Simulation summary

When TaAsO5 (space group Pnma) (+1.2% shear strain between [100] and [001]) is calculated with HSE06@PBE, the theoretical energy band gap is 4.91 eV.

When RbKS₃ (space group Cmc2₁) (-3% uniaxial strain parallel to [001]) is calculated with HSE06@PBE, the theoretical energy band gap is 2.41 eV.